{"compound": "tetragonal Ga₂Ni₂Y", "space_group": "I4/mmm, #139", "method": "DFT-r2SCAN", "average Bader charge of Y [e]": 1.75, "average Bader charge of Ni [e]": -0.81, "average Bader charge of Ga [e]": -0.06}
{"compound": "monoclinic Cr₄GdO₁₆Rb₅", "space_group": "P2/m, #10", "method": "DFT-r2SCAN", "average Bader charge of Rb [e]": 0.89, "average Bader charge of Gd [e]": 2.27, "average Bader charge of Cr [e]": 2.18, "average Bader charge of O [e]": -0.97}
{"compound": "monoclinic MnO₄V", "space_group": "Cm, #8", "method": "r2SCAN+U", "average Bader charge of Mn [e]": 1.89, "average Bader charge of V [e]": 2.35, "average Bader charge of O [e]": -1.06}
{"compound": "hexagonal Hg₂Th", "space_group": "P6₃/mmc, #194", "method": "DFT-r2SCAN", "average Bader charge of Th [e]": 1.74, "average Bader charge of Hg [e]": -0.87}
{"compound": "monoclinic C₁₇H₁₆O", "space_group": "P2₁, #4", "method": "r2SCAN+rVV10", "average Bader charge of C [e]": 0.02, "average Bader charge of H [e]": 0.05, "average Bader charge of O [e]": -1.17}
{"compound": "LaMoO4Cl", "space_group": "C2/m", "method": "DFT-r2SCAN", "average Bader charge of La [e]": 2.27, "average Bader charge of Mo [e]": 2.75, "average Bader charge of O [e]": -1.07, "average Bader charge of Cl [e]": -0.74}
{"compound": "CuGaI4", "space_group": "I-4", "method": "r2SCAN+rVV10", "average Bader charge of Cu [e]": 0.39, "average Bader charge of Ga [e]": 1.02, "average Bader charge of I [e]": -0.35}
{"compound": "rhombohedral In₄MgNi₂", "space_group": "R-3m, #166", "method": "DFT-r2SCAN", "average Bader charge of Mg [e]": 1.45, "average Bader charge of Ni [e]": -0.83, "average Bader charge of In [e]": 0.05}
{"compound": "hexagonal Na₂Se₄TaV", "space_group": "P-6m2, #187", "method": "DFT-r2SCAN", "average Bader charge of Na [e]": 0.84, "average Bader charge of Ta [e]": 1.47, "average Bader charge of V [e]": 1.35, "average Bader charge of Se [e]": -1.12}
{"compound": "orthorhombic Ba₂C₂F₃O₆Y", "space_group": "Pbcn, #60", "method": "DFT-r2SCAN", "average Bader charge of Ba [e]": 1.72, "average Bader charge of Y [e]": 2.35, "average Bader charge of C [e]": 2.36, "average Bader charge of O [e]": -1.33, "average Bader charge of F [e]": -0.84}
{"compound": "Nb4CrRu3", "space_group": "P4/mmm", "method": "DFT-r2SCAN", "average Bader charge of Nb [e]": 0.95, "average Bader charge of Cr [e]": -0.28, "average Bader charge of Ru [e]": -1.17}
{"compound": "cubic Ga₂Ir₃La₅", "space_group": "I2₁3, #199", "method": "DFT-r2SCAN", "average Bader charge of La [e]": 1.25, "average Bader charge of Ir [e]": -1.90, "average Bader charge of Ga [e]": -0.29}
{"compound": "Sr3SnTe4", "space_group": "P4/mmm", "method": "r2SCAN+rVV10", "average Bader charge of Sr [e]": 1.47, "average Bader charge of Sn [e]": 0.74, "average Bader charge of Te [e]": -1.29}
{"compound": "orthorhombic MnPZr", "space_group": "Pnma, #62", "method": "DFT-r2SCAN", "average Bader charge of Zr [e]": 1.48, "average Bader charge of Mn [e]": 0.21, "average Bader charge of P [e]": -1.69}
{"compound": "KBS2O8", "space_group": "P4/ncc", "method": "DFT-r2SCAN", "average Bader charge of K [e]": 0.92, "average Bader charge of B [e]": 2.45, "average Bader charge of S [e]": 4.06, "average Bader charge of O [e]": -1.44}
{"compound": "orthorhombic Sc₃Te", "space_group": "Pnma, #62", "method": "DFT-r2SCAN", "average Bader charge of Sc [e]": 0.66, "average Bader charge of Te [e]": -1.98}